First-principles data

| Formula | Symmetry | System | Functional | WF [eV] |
|---|---|---|---|---|
| (010)-oriented Sc6O5 surface | C2/m | slab thickness = 9.4 Å | HSE06 | 2.86 |
| (100)-oriented TaNbPd surface | P4/nmm | slab thickness = 8.2 Å | WC | 3.61 |
| (010)-oriented Ca2AlSi surface | Amm2 | slab thickness = 15.5 Å | PBEsol | 3.37 |
| (100)-oriented YZn2Ga2 surface | P4/nmm | slab thickness = 4.1 Å | r²SCAN | 4.02 |